Calculated properties

defect complex of an oxygen vacancy and an added fluorine atom near the a-SiO2/a-InGaZnO4 heterointerface (in the amorphous InGaZnO4, 1.2 Å away from interface 2) was studied in r²SCAN (remark: one site in one model; shallow levels aren't counted), where its stable charge q between the valence and conduction band edges of a-InGaZnO4 equals 1 e.